Simulation summary

When a neutral Sb atom on N's site in clean GaN(0001)-2×2 with Ga adatoms (1.05 nm² cell) is calculated with r2SCAN+rVV10, the Bader charge of Sb in the sixth atomic layer is -0.69 e.